DFT results

compound; space group; method; result
monoclinic Nb₃O₅; Cc; r²SCAN; "mean Bader atomic volume of niobium 10.9 Å³; mean Bader atomic volume of oxygen 12.4 Å³"
rhombohedral BaPd₂AgIn₄; R3̄m; r²SCAN; "mean Bader atomic volume of barium 31.2 Å³; mean Bader atomic volume of palladium 23.2 Å³; mean Bader atomic volume of silver 18.1 Å³; mean Bader atomic volume of indium 24.4 Å³"